| Crystal | Case | Functional | Remark | Result |
|---|---|---|---|---|
| layer of SiH adsorbed on the silicon-terminated (210) face of HfSi (indexed with b < c < a) | slab cell with a surface area of 1.07 nm² | optB88-vdW//rev-vdW-DF2 | not checked against measurements | E$_{form}$ per adsorbate (mean, 0.9 nm⁻², reference states SiH$_4$(g), H$_2$(g)) -0.14 eV; E$_{form}$ per adsorbate (mean, 3.7 nm⁻², reference states SiH$_4$(g), H$_2$(g)) -0.35 eV; E$_{form}$ per adsorbate (mean, 7.5 nm⁻², reference states SiH$_4$(g), H$_2$(g)) -0.34 eV; E$_{form}$ per adsorbate (mean, 9.4 nm⁻², reference states SiH$_4$(g), H$_2$(g)) -0.32 eV; E$_{form}$ per adsorbate (mean, 11.2 nm⁻², reference states SiH$_4$(g), H$_2$(g)) -0.26 eV; E$_{form}$ per adsorbate (mean, 13.1 nm⁻², reference states SiH$_4$(g), H$_2$(g)) -0.18 eV |
| SiH$_3$/Rh(211) | slab cell with a surface area of 1.07 nm² | optB88-vdW//rev-vdW-DF2 | - | E$_{form}$ per adsorbate (mean, 2.8 nm⁻², reference states SiH$_4$(g), H$_2$(g)) -2.54 eV |
| an adlayer of atomic C on Ni/Si-terminated NiSi(111) | 1.16 nm² cell | rev-vdW-DF2 | not checked against measurements | E$_{form}$ per adsorbate (mean, 0.9 nm⁻², reference states CH$_4$(g), H$_2$(g)) 1.96 eV; E$_{form}$ per adsorbate (mean, 5.2 nm⁻², reference states CH$_4$(g), H$_2$(g)) 1.97 eV |
| CH$_3$O/Mo(110) | slab cell with a surface area of 1.12 nm² | rev-vdW-DF2 | - | ΔE$_f$ per adsorbate at θ = 11.6 nm⁻² (ref. CH$_4$(g), H$_2$O(g), H$_2$(g)) 0.31 eV; ΔE$_f$ per adsorbate at θ = 12.5 nm⁻² (ref. CH$_4$(g), H$_2$O(g), H$_2$(g)) 0.49 eV |
| cyclopentadienyl (Cp) adlayer on Ru(10$\bar{1}$5) | slab cell with a surface area of 1.35 nm² | r²SCAN+rVV10//rev-vdW-DF2 | not checked against measurements | E$_{form}$ per adsorbate (mean, 0.7 nm⁻², reference states CH$_4$(g), H$_2$(g)) 3.78 eV; E$_{form}$ per adsorbate (mean, 1.5 nm⁻², reference states CH$_4$(g), H$_2$(g)) 3.89 eV; E$_{form}$ per adsorbate (mean, 2.2 nm⁻², reference states CH$_4$(g), H$_2$(g)) 3.94 eV; E$_{form}$ per adsorbate (mean, 3.0 nm⁻², reference states CH$_4$(g), H$_2$(g)) 4.02 eV; E$_{form}$ per adsorbate (mean, 4.4 nm⁻², reference states CH$_4$(g), H$_2$(g)) 5.02 eV |
| OH* adlayer on Sc–Si-terminated ScSi(010) (axis lengths c < a < b) | slab cell with a surface area of 1.16 nm² | r²SCAN+rVV10//rev-vdW-DF2 | not checked against measurements | E$_{form}$ per adsorbate (mean, 0.9 nm⁻², reference states H$_2$O(g), H$_2$(g)) -1.89 eV; E$_{form}$ per adsorbate (mean, 3.4 nm⁻², reference states H$_2$O(g), H$_2$(g)) -1.95 eV |
| atomic C adlayer on Al-terminated θ-CuAl$_2$(001) | slab cell with a surface area of 1.46 nm² | r²SCAN+rVV10//rev-vdW-DF2 | not checked against measurements | E$_{form}$ per adsorbate (mean, 0.7 nm⁻², reference states CH$_4$(g), H$_2$(g)) 2.20 eV |
| Cp/Si-terminated NbSi$_2$(10$\bar{1}$2) | slab cell with a surface area of 1.53 nm² | RPBE//rev-vdW-DF2 | not checked against measurements | E$_{form}$ per adsorbate (mean, 4.6 nm⁻², reference states CH$_4$(g), H$_2$(g)) 7.28 eV |
| an adlayer of SiF on Ir(111) | 1.03 nm² cell | optB88-vdW//rev-vdW-DF2 | the surface itself rearranges; at best metastable in rev-vdW-DF2; lies above a mixture of thinner and denser layers in rev-vdW-DF2 | ΔE$_f$ per adsorbate at θ = 14.5 nm⁻² (ref. HF(g), SiH$_4$(g), H$_2$(g)) -1.78 eV |
| atomic N adsorbed on Al-terminated γ-TiAl(110) | slab cell with a surface area of 1.37 nm² | RPBE//rev-vdW-DF2 | not checked against measurements | average formation energy per adsorbate with respect to N$_2$ gas, 0.7 adsorbates/nm² -1.52 eV; average formation energy per adsorbate with respect to N$_2$ gas, 2.2 adsorbates/nm² -1.53 eV |
| adsorbed Al(CH$_3$) on the Al/Ir-terminated (110) surface of IrAl | slab cell with a surface area of 1.02 nm² | RPBE//rev-vdW-DF2 | not checked against measurements | average formation energy per adsorbate with respect to solid Al, CH$_4$ gas and H$_2$ gas, 1.0 adsorbates/nm² -1.00 eV; average formation energy per adsorbate with respect to solid Al, CH$_4$ gas and H$_2$ gas, 2.9 adsorbates/nm² -0.93 eV; average formation energy per adsorbate with respect to solid Al, CH$_4$ gas and H$_2$ gas, 3.9 adsorbates/nm² -0.88 eV; average formation energy per adsorbate with respect to solid Al, CH$_4$ gas and H$_2$ gas, 5.9 adsorbates/nm² -0.75 eV; average formation energy per adsorbate with respect to solid Al, CH$_4$ gas and H$_2$ gas, 6.8 adsorbates/nm² -0.58 eV; average formation energy per adsorbate with respect to solid Al, CH$_4$ gas and H$_2$ gas, 7.8 adsorbates/nm² -0.38 eV |
| atomic N adlayer on Si-terminated Mo$_5$Si$_3$(110) | slab cell with a surface area of 1.01 nm² | RPBE//rev-vdW-DF2 | not checked against measurements; the surface itself rearranges | average formation energy per adsorbate with respect to N$_2$ gas, 14.9 adsorbates/nm² -0.24 eV; average formation energy per adsorbate with respect to N$_2$ gas, 17.9 adsorbates/nm² -0.13 eV |
| an adlayer of atomic Pt on Si-terminated PtSi(011) (axes b < a < c) | 1.58 nm² cell | optB88-vdW//rev-vdW-DF2 | not checked against measurements; lies above a mixture of thinner and denser layers in rev-vdW-DF2 | mean energy of formation per adsorbate from Pt(s) at 2.5 per nm² 0.20 eV |
| Si adlayer on the mixed Co/Si-terminated CoSi$_2$(110) surface | slab cell with a surface area of 1.21 nm² | r²SCAN+rVV10//rev-vdW-DF2 | not checked against measurements | E$_{form}$ per adsorbate (mean, 0.8 nm⁻², reference states SiH$_4$(g), H$_2$(g)) -0.26 eV; E$_{form}$ per adsorbate (mean, 12.4 nm⁻², reference states SiH$_4$(g), H$_2$(g)) -0.36 eV; E$_{form}$ per adsorbate (mean, 14.8 nm⁻², reference states SiH$_4$(g), H$_2$(g)) -0.37 eV |
| an adlayer of SiF on Si-terminated ZrSi2(021) (axes c < a < b) | 0.92 nm² cell | r²SCAN+rVV10//rev-vdW-DF2 | not checked against measurements; the surface itself rearranges | ΔE$_f$ per adsorbate at θ = 12.0 nm⁻² (ref. HF(g), SiH$_4$(g), H$_2$(g)) -1.21 eV |
| CH$_3$O on CsCl-type RuSi(110) with mixed Ru/Si termination | slab cell with a surface area of 0.97 nm² | optB88-vdW//rev-vdW-DF2 | not checked against measurements | ΔE$_f$ per adsorbate at θ = 1.0 nm⁻² (ref. CH$_4$(g), H$_2$O(g), H$_2$(g)) 0.40 eV; ΔE$_f$ per adsorbate at θ = 2.1 nm⁻² (ref. CH$_4$(g), H$_2$O(g), H$_2$(g)) 0.44 eV; ΔE$_f$ per adsorbate at θ = 4.1 nm⁻² (ref. CH$_4$(g), H$_2$O(g), H$_2$(g)) 0.45 eV; ΔE$_f$ per adsorbate at θ = 5.1 nm⁻² (ref. CH$_4$(g), H$_2$O(g), H$_2$(g)) 0.48 eV; ΔE$_f$ per adsorbate at θ = 6.2 nm⁻² (ref. CH$_4$(g), H$_2$O(g), H$_2$(g)) 0.45 eV; ΔE$_f$ per adsorbate at θ = 8.2 nm⁻² (ref. CH$_4$(g), H$_2$O(g), H$_2$(g)) 0.50 eV |